Computed values

At the PBEsol level, MoPt2-type VPt<sub>2</sub> shows a magnetic moment per atom of 0.00 Bohr magnetons per atom.